Calculated properties

r2SCAN+rVV10 run on shorted FeCAP made of (001)-oriented Pca21 Hf0.5Zr0.5O2 and Mo(110) electrodes, 8 cation planes thick, ordered alloy, bcc Mo strained to fit the film, abrupt single-domain model, polarization counted from cubic fluorite, at the interface that the polarization points toward (remark: not checked against measurements; the film reconstructed here) finished: interplanar distance from the film's interfacial cation layer to the nearest electrode plane = 2.57 Å, intralayer buckling of the electrode's 1st layer = 0.30 Å, electrode Bader charge (half nearest the interface) = 0.38 e/nm², mean Bader charge on the outermost oxygen atoms of the film = -1.26 e, Δz_max of the film's O beyond its outermost cations = 1.09 Å